r2SCAN+rVV10 gives one cesium atom on a suspended hexagonal BN single layer containing a double vacancy (where it lands) a QTAIM charge of Cs of 0.87 e, an atomic moment of cesium by Hirshfeld analysis of 0.00 Bohr magnetons, a total spin moment M$_{tot}$ of 1 Bohr magnetons, a d$_{min}$(Cs–N) of 2.90 Å and a d$_{min}$(Cs–B) of 3.46 Å.